optB88-vdW//r2SCAN+rVV10 predicts that the reaction Si(OH)(OtBu)3 → C12H27O4Si* + H* (by O-H scission; Si(OH)(OtBu)3 = tris(tert-butoxy)(hydroxy)silane) on bare Ru(0001) (1.01 nm² cell) (remark: r2SCAN+rVV10 missed its lab check on barriers; crowded by its periodic images) has an E_TS − E_IS, with the adsorbed state as initial state (IS) of 0.61 eV and a transition-state energy referenced to the reactants at infinite separation of -1.09 eV.

HSE06-D3(BJ)//r2SCAN+rVV10 with a ωB97M-V cluster correction predicts that the etch step (*Si)2CCl2 + HCl(g) → (*Si)CHCl2 + *SiCl (HCl breaking the C-Si back bond; once the site has reacted with 1 Cl2; C in place of the reacting Si atom) on Si(100)(2×1) with two Cl atoms per dimer (one on each Si) (1.18 nm² cell) (remark: r2SCAN+rVV10 missed its lab check on barriers; a lower path may exist; includes the strain of a crowded layer) has an E(TS) − E(adsorbed reactants) of 2.46 eV, a ΔE‡ measured from the separated reactants of 2.30 eV, a reverse barrier of 2.98 eV and an overall E_a (max. rise from any state to a later state) of 2.46 eV.

PBE0-D3(BJ) on r2SCAN+rVV10 geometries predicts that the reaction Si-O + H2O → Si-OH + H-O of one molecule with one Si-O bond in amorphous HfSiO4 (at one 1.68 Å bond picked for a low product, with the attacked Si bonded to 4 O, and the leaving O to 2 Si at an angle of 130° to the bond) (remark: barely checked against measurements; a learned potential made the glass; other bonds change too; probably about 0.2 eV too low, to judge by coupled cluster on molecules; the search is unsure in glasses with a metal; includes the molecule's move from another atom, where it may react more easily) has an activation energy relative to the molecule's lowest-energy state next to the bond of 3.17 eV.

RPBE//r2SCAN+rVV10 predicts that the reaction Zn-O-H* + Hf(NMe2)4 → Zn-O-Hf(NMe2)3* + HNMe2 (next cycle's ligand exchange; following O-H* + ZnMe2 → O-ZnMe* + CH4 and then O-ZnMe* + H2O → O-Zn(OH)* + CH4; the grafted Zn is bonded to one O and one OH of the surface) on alpha-cristobalite SiO2 (101) surface, single silanol coverage 4.9 /nm² (1.63 nm² cell) (remark: r2SCAN+rVV10 missed its lab check on barriers; a barrierless path may exist; a lower path may exist) has a surface reaction barrier from the adsorbed reactant, E_act of 0.31 eV, an apparent barrier referenced to separated reactants of 0.11 eV, a reverse barrier from the adsorbed products of 1.23 eV and an overall energy barrier including desorption (largest rise from any state to a later one) of 0.31 eV.

ωB97M-V//r2SCAN+rVV10 predicts that the reaction C3H7Cl2OSi* + H* → C3H8Cl2OSi at a full inhibitor layer of trichloro(propyl)silane (bound by Si(nPr)Cl3 + H* → SiC3H7Cl2* + HCl; 2.5 per nm²) on amorphous HfO2 with 6.7 OH per 100 Å² of surface (1.19 nm² cell) (remark: r2SCAN+rVV10 missed its lab check on layers' densities and losses; one patch of a glass that a learned potential made) has an E_a of 1.21 eV, a reaction energy excluding product desorption of 1.12 eV, a reaction energy ΔE, products fully separated of 2.79 eV and a byproduct desorption energy, E_des of 1.67 eV.

r2SCAN+rVV10 gives the etch step HBr(g) → Br (on 3 Ti) + H (on 3 Ti) (HBr breaking its H-Br bond) on clean (0001) surface of titanium (1.19 nm² cell) (remark: not checked against measurements; no saddle was found; r2SCAN+rVV10's magnetism here may be an artefact) a forward activation energy, relative to the initial state (IS) of 0.00 eV.

r2SCAN+rVV10 gives the reaction HBpin → B(pin)* + H* (HBpin = pinacolborane) on clean copper (111) surface (0.88 nm² cell) (remark: this method missed its lab check on barriers) an E_TS − E_IS, with the adsorbed state as initial state (IS) of 0.36 eV and a transition-state energy referenced to the reactants at infinite separation of -0.37 eV.

ωB97M-V//r2SCAN+rVV10 gives the etch step *OH + *OH → *O + H2O(g) (H2O forming from OH and a neighbouring OH; once the site has reacted with 2 HCl) on clean NiO(100) slab (1.38 nm² cell) (remark: not checked against measurements; no Hubbard U; the initial surface may have a lower form) an E_a of 2.10 eV and a reverse barrier from the adsorbed products of 0.66 eV.

r2SCAN+rVV10 predicts that the ligand transfer O* + SO2Cl2 → O-SO2Cl* + Cl*, which hands Cl to a top Sn atom (originally bonded to 5 O) on pristine rutile SnO2(110) (1.29 nm² cell) (remark: not checked against measurements; a higher saddle may lie on the way; sensitive to the slab's thickness; the barrier may be largely the molecule's release from another site) has a forward activation barrier starting from the adsorbed reactant of 1.20 eV, an energy of the TS referenced to the separated reactants of -0.04 eV, a reverse barrier of 2.45 eV and an effective barrier, defined as the largest rise from any state to a later state of 1.20 eV.

rev-vdW-DF2//r2SCAN+rVV10 predicts that the reaction SiH3* → SiH2* + H* (further dissociation; following SiH4 → SiH3* + H*; the grafted Si is bonded to three Rh of the surface) on bare Rh(111) (0.99 nm² cell) (remark: not checked against measurements; a higher saddle may lie on the way; a ligand had already left the adsorbed group, unlike in the equation; its electronic state is in doubt; r2SCAN+rVV10's magnetism here may be an artefact; the starting fragment isn't quite the equation's) has an E_a of 0.37 eV and a reverse barrier of 0.24 eV.

optB88-vdW//r2SCAN+rVV10 predicts that the reaction Ru(chd)(CO)3 → Ru(chd)(CO)2* + CO (Ru(chd)(CO)3 = tricarbonyl(1,3-cyclohexadiene)ruthenium) on amorphous Al2O3 with 7.2 OH per 100 Å² of surface (1.11 nm² cell) (remark: r2SCAN+rVV10 missed its lab check on barriers; one patch of a glass that a learned potential made; other bonds change too; the slab has a lower form) has an E_TS − E_IS, with the adsorbed state as initial state (IS) of 1.44 eV and a transition-state energy referenced to the reactants at infinite separation of 0.36 eV.

rev-vdW-DF2//r2SCAN+rVV10 gives the reaction RuCp2 → Ru(C5H5)* + C5H5* (dissociative adsorption) on unpassivated TiN(100) surface (1.16 nm² cell) (remark: r2SCAN+rVV10 missed its lab check on barriers; a barrierless path may exist; a higher saddle may lie on the way; its electronic state is in doubt; the saddle covers only a later part of the step) a surface reaction barrier from the adsorbed reactant, E_act of 0.96 eV and an energetic span of the reaction path (largest rise from any state to a later one) of 0.96 eV.

rev-vdW-DF2//r2SCAN+rVV10 gives the reaction Ru(C5H5)(C5H4)* + H2 → RuH(C5H4)* + CpH on Cu2O(100) with 5.6 bridging OH per nm² (a model of copper's native oxide), carrying the product of RuCp2 → C10H9Ru* + H* (by C-H scission, and then H2O leaves to the gas, taking the surface's OH with it) (1.43 nm² cell) (remark: not checked against measurements; the precursor's own reaction is doubtful) an E_TS − E_IS, with the adsorbed state as initial state (IS) of 1.58 eV, a transition-state energy referenced to the reactants at infinite separation of 1.50 eV, an adsorbed-product state energy with respect to the isolated reactants of 1.28 eV, a reaction energy including product desorption, relative to the separated reactants of 2.37 eV and a byproduct desorption energy, E_des of 1.10 eV.

HSE06-D3(BJ)//r2SCAN+rVV10 gives the reaction N-H* + SiMe2(NMe2)2 → N-SiMe(NMe2)2* + CH4 (first ligand exchange) on (0001) surface of β-Si3N4 covered by 6.0 NH2 and 6.0 NH per nm² (1.50 nm² cell) (remark: r2SCAN+rVV10 missed its lab check on barriers) a surface reaction barrier from the adsorbed reactant, E_act of 2.65 eV, an apparent barrier referenced to separated reactants of 2.00 eV, a reverse barrier from the adsorbed products of 3.38 eV and an overall energy barrier including desorption (largest rise from any state to a later one) of 2.65 eV.

rev-vdW-DF2//r2SCAN+rVV10 gives the reaction N-H* + GeH4 → N-GeH3* + H2 on a-Si2N2O (NH2: 1.7 nm⁻², OH: 3.4 nm⁻², NH: 3.4 nm⁻²) (1.18 nm² cell) (remark: r2SCAN+rVV10 missed its lab check on barriers; its edge-sharing tetrahedra may be unusually reactive; one patch of a glass that a learned potential made; the slab has a lower form) an E_TS − E_IS, with the adsorbed state as initial state (IS) of 1.73 eV and a transition-state energy referenced to the reactants at infinite separation of 1.49 eV.

ωB97M-V//r2SCAN+rVV10 gives the reaction NH3(g) + C2H5* → NH2* + C2H6(g) (exchange with a surface group; the molecule's H atom bonds to the surface group's C atom, and the rest of the molecule stays on the surface) at a surface Ga atom on H-passivated GaN(0001), except at the reaction site (H on three top atoms in four, a neighbouring Ga bears H, 1.05 nm² cell) (remark: not checked against measurements) a surface reaction barrier from the adsorbed reactant, E_act of 2.03 eV, an apparent barrier referenced to separated reactants of 0.09 eV and a reverse barrier from the adsorbed products of 1.19 eV.

r2SCAN+rVV10 gives the reaction AcOH → C2H3O2* + H* (by C-H scission; AcOH = acetic acid) on clean platinum (111) surface (1.07 nm² cell) (remark: this method missed its lab check on barriers; its electronic state is in doubt) an E_TS − E_IS, with the adsorbed state as initial state (IS) of 1.03 eV and a transition-state energy referenced to the reactants at infinite separation of 0.16 eV.

r2SCAN+rVV10 gives the reaction O-H* + Zr(NEtMe)4 → O-Zr(NEtMe)3* + HNEtMe (first ligand exchange) on hydroxylated m-ZrO2(-111) with 4.5 bridging OH groups per nm² (1.33 nm² cell) (remark: this method missed its lab check on barriers; crowded by its periodic images) a surface reaction barrier from the adsorbed reactant, E_act of 0.32 eV, an apparent barrier referenced to separated reactants of -2.05 eV and a reverse barrier from the adsorbed products of 0.96 eV.

rev-vdW-DF2//r2SCAN+rVV10 gives the reaction CH3O3S* + H2O → MeSO3H + OH* at a full inhibitor layer of methanesulfonic acid (bound by MeSO3H → CH3SO3* + ½ H2; 6.1 per nm²) on clean tungsten (110) surface (1.48 nm² cell) (remark: r2SCAN+rVV10 missed its lab check on layers' densities and losses; a higher saddle may lie on the way; a lower path may exist; includes a rearrangement of the surface; the top comes before the co-reactant splits) an E_TS − E_IS, with the adsorbed state as initial state (IS) of 2.05 eV.

HSE06-D3(BJ)//r2SCAN+rVV10 predicts that the reaction BH3(g) → BH2* + H* (dissociative adsorption) at the two atoms of one dimer (bare Si and bare Si) on clean silicon (001) 2×1 surface with one phosphorus atom in the nearest like top-layer site not bonded to the site (2.36 nm² cell) (remark: r2SCAN+rVV10 missed its lab check on barriers) has a surface reaction barrier from the adsorbed reactant, E_act of 0.07 eV, an apparent barrier referenced to separated reactants of -2.12 eV and a reverse barrier of 0.03 eV.

rev-vdW-DF2//r2SCAN+rVV10 gives the etch step (*C)3Si(OH) + H2O(g) + H2O(g) → (*C)2Si(OH)2 + *CH + H2O(g) (H2O breaking the Si-C back bond, with a second H2O as the proton's relay) on 4H-SiC(0001), with one OH on each top Si atom (0.98 nm² cell) (remark: r2SCAN+rVV10 missed its lab check on barriers; a higher saddle may lie on the way; on the hexagonally stacked one of this polytype's two terraces; the saddle covers only a later part of the step) an E(TS) − E(adsorbed reactants) of 4.60 eV and a ΔE‡ measured from the separated reactants of 3.60 eV.

HSE06-D3(BJ)//r2SCAN+rVV10 predicts that the ligand transfer O* + TiF4 → O-TiF3* + F*, which hands F to a top Zn atom (originally bonded to 3 O) on clean w-ZnO(10-10) (1.34 nm² cell) (remark: not checked against measurements; a higher saddle may lie on the way; the ligand ends on another atom; the saddle may be that of another motion) has a forward activation barrier starting from the adsorbed reactant of 0.83 eV, an energy of the TS referenced to the separated reactants of -1.47 eV and a reverse barrier of 0.89 eV.

rev-vdW-DF2//r2SCAN+rVV10 gives the reaction SiHCl3(g) → SiHCl2* + Cl* (dissociative adsorption; SiHCl2 goes to the Ge atom and Cl to the Si atom) at the two atoms of one dimer (bare Si and bare Ge) on otherwise hydrogen-covered Si0.75Ge0.25(001)-(2×1) surface, epitaxially strained to the Si lattice parameter (−1.0%) (2.36 nm² cell) (remark: r2SCAN+rVV10 missed its lab check on barriers; one random arrangement of the alloy) a surface reaction barrier from the adsorbed reactant, E_act of 0.29 eV, an apparent barrier referenced to separated reactants of -0.08 eV, a reverse barrier of 1.84 eV and an energetic span of the reaction path (largest rise from any state to a later one) of 0.29 eV.

PBE0-D3(BJ) on r2SCAN+rVV10 geometries predicts that the reaction Si-H + H2O → Si-OH + H2 of one molecule with one Si-H bond in hydrogenated amorphous silicon (a-Si:H) containing 10% hydrogen (H12Si108 supercell) (at one 1.5 Å bond picked for a low transition state, with the attacked Si bonded to H at 1.50, Si at 2.32, Si at 2.37 and Si at 2.38 Å, and the leaving H to 1 Si) (remark: barely checked against measurements; a learned potential made the glass; other bonds change too; probably about 0.2 eV too low, to judge by coupled cluster on molecules; includes the molecule's move from another atom, where it may react more easily) has an activation energy relative to the molecule's lowest-energy state next to the bond of 2.10 eV.

rev-vdW-DF2//r2SCAN+rVV10 gives the reaction O-[C3H9Si]* + Ru(EtCp)2 → O-Ru(EtCp)* + [C3H9Si]EtCp (Ru(EtCp)2 = bis(ethylcyclopentadienyl)ruthenium) at a full inhibitor layer of (dimethylamino)trimethylsilane (bound by SiMe3(NMe2) + H* → SiC3H9* + C2H7N; 3.4 per nm²) on amorphous InGaZnO4 with 6.9 OH per 100 Å² of surface (1.16 nm² cell) (remark: not checked against measurements; crowded by its periodic images; from a constrained structure, not a true saddle; one patch of a glass that a learned potential made; the slab has a lower form) an E_TS − E_IS, with the adsorbed state as initial state (IS) of 6.17 eV.

rev-vdW-DF2//r2SCAN+rVV10 gives the reaction P(SiH3)3(g) → P(SiH3)2* + SiH3* (dissociative adsorption) at two bonded surface atoms (bare Ge and bare Ge) on Ge(110) surface with all other surface sites capped by H (1.36 nm² cell) (remark: r2SCAN+rVV10 missed its lab check on barriers) a surface reaction barrier from the adsorbed reactant, E_act of 0.43 eV, an apparent barrier referenced to separated reactants of -0.40 eV, a reverse barrier of 0.82 eV and an energetic span of the reaction path (largest rise from any state to a later one) of 0.43 eV.

rev-vdW-DF2//r2SCAN+rVV10 predicts that the reaction SiH2Cl* → SiHCl* + H* (decomposition of an adsorbed fragment; the group's H moves to a surface Si atom that is three or more bonds from its site, and its Si atom bonds to a surface Si atom that is two bonds from its site) at the two atoms of one dimer (Si-SiH2Cl and Ge-Cl) on Si(001)-(2×1) with no spectator adsorbates around the reaction site (2.36 nm² cell) (remark: r2SCAN+rVV10 missed its lab check on barriers; a bare dimer is flat rather than buckled in some state; a spin crossing wasn't calculated; its electronic state is in doubt) has an E_a of 1.00 eV and a reverse barrier of 1.31 eV.

r2SCAN+rVV10 predicts that the reaction SiMe2(NMe2)2 → C6H17N2Si* + H* (by C-H scission; SiMe2(NMe2)2 = bis(dimethylamino)dimethylsilane) on bare Mo(110) (1.12 nm² cell) (remark: this method missed its lab check on barriers; crowded by its periodic images) has an E_TS − E_IS, with the adsorbed state as initial state (IS) of 0.31 eV.

RPBE//r2SCAN+rVV10 gives the reaction Si (adatom) + Al (top layer) → Si (top layer) + Al (adatom) (an adatom's exchange into the top layer) on clean AlAs (110) facet (1.36 nm² cell) (remark: not checked against measurements; a structure isn't fully relaxed) an E_a of 1.09 eV and a reverse barrier of 1.21 eV.

HSE06-D3(BJ)//r2SCAN+rVV10 gives the reaction OH* + aniline → NHPh* + H2O on wurtzite CoO(0001) with 5.7 bridging OH per nm² (a model of cobalt's native oxide) (1.40 nm² cell) (remark: r2SCAN+rVV10 missed its lab check on barriers; includes a rearrangement of the surface) an E_TS − E_IS, with the adsorbed state as initial state (IS) of 0.65 eV.